HSE06 predicts that PdO$_{2}$ (palladium oxide) [#58] has a theoretical band gap of 1.40 eV.